Calculated properties

DFT-HSE06 run on AsSb (space group C2/m, no. 12) finished: density of states within about 0.2 eV of the Fermi level = 0.042 states/eV per atom